BLYP predicts that the (010) surface of PtPdGe2 (Pmc21) (12.3 Å film) (remark: doubtful: it includes the strain energy of another functional's geometry) has a surface energy of 1.0 J/m2. DFT-PBEsol predicts that the (11-20) surface of Hf2ZrCN (R3m) (4.9 Å film) has a surface energy of 2.8 J/m2. When CdO (Fm-3m) is measured, the mean surface energy is 0.5 J/m² (rough surface enthalpy from heat of dissolution of powder, heat of solution calorimetry). DFT-PBE predicts that cubic cadmium oxide (110) (F4̄3m, #216) (t_film = 9.1 Å) has a surface energy of 0.7 J/m2. PBE+D3 predicts that trigonal Mg₂CdZnO₄ (112̄0) (P3m1, #156) (t_film = 8.3 Å) (remark: doubtful: it includes the strain energy of another functional's geometry) has a surface energy of 1.4 J/m2. PET-MAD-S 1.6 (machine-learned potential) predicts that rhombohedral Ga₂CS (112̄0) (R3m, #160) (t_film = 7.0 Å) has a surface energy of 1.1 J/m2. DFT-r2SCAN predicts that trigonal ScGaN₂ (112̄0) (P3m1, #156) (t_film = 10.1 Å) has a surface energy of 1.4 J/m2. SCAN gives rock-salt yttrium nitride (110) (t_film = 3.5 Å) (remark: doubtful: it includes the strain energy of another functional's geometry) a surface energy of 1.8 J/m2. DFT-PBEsol predicts that the (10-10) surface of Ba3Al3SiGe2 (R32) (8.7 Å film) (remark: doubtful: it includes the strain energy of another functional's geometry) has a surface energy of 0.9 J/m2. r2SCAN+rVV10 predicts that ε-iron monosilicide (001) (P2₁3, #198) (t_film = 6.7 Å) (remark: doubtful) has a surface energy of 3.0 J/m2. DFT-PBEsol gives AuCu3-type ScIn₃ (111) (Pm3̄m, #221) (t_film = 10.3 Å) a surface energy of 0.7 J/m2. SevenNet-l3i5 (machine-learned potential) gives tetragonal Ni₂HgSi (110) (P4/mmm, #123) (t_film = 4.0 Å) a surface energy of 0.8 J/m2. MEAM (force field) predicts that fcc iridium (001) (Fm3̄m, #225) (t_film = 11.6 Å) has a surface energy of 2.9 J/m2.